compound  space group  functional  remark  magnetic moment per atom [μ_B/atom]
GaHf6N3  P21/m  DFT-LDA  -  0.0
CuVP2Se6  P1  r²SCAN+rVV10  the magnetic order is undecided  0.2
KCaBr3  Pnma  DFT (r2SCAN)  -  0.0
CdIn2GeN4  Pmn2_1  r²SCAN+rVV10  -  0.0